YCuIn [P-62m]
functional: r²SCAN+rVV10
average volume per atom: 20.6 Å³/atom